With HSE06, we obtain for Ge on Ga's site with added H near the interface of Al2O3 on GaN(0001) (3.5 Å inside GaN from interface 1, Al₂O₃/GaN on the (0001) Ga face) (remark: one site in one model; the passivant doesn't stay bonded at the defect; its depth differs with its charge; not checked against measurements) an energy of reaction for passivation, with the atomic chemical potential fixed by H₂ molecules and EF at the centre of the GaN band gap (negative if energy is released) of -0.17 eV.